formula & case & theory & remark & result \\
\hline
near-interface N vacancy in Al$_2$O$_3$/GaN(0001) & 1.5 Å inside GaN from interface 1, Al$_2$O$_3$/GaN on the (0001) Ga face & TASK & one site in one model; one charge is only metastable; the same calculation in HSE06 missed its lab check & defect transition level (-1/-2) above E$_V$ of GaN 3.80 eV; defect transition level (-1/-3) above E$_V$ of GaN 3.80 eV; defect transition level (-2/-3) above E$_V$ of GaN 3.79 eV \\
an O vacancy near the interface of SiO2 on the polar faces of GaN & 0.7 Å into the amorphous SiO2 from interface 1, the Ga face, (0001), of GaN against SiO2 & r²SCAN & one site in one model; one charge is only metastable; the same calculation in HSE06 missed its lab check & defect transition level (0/-1) above E$_V$ of GaN 2.66 eV \\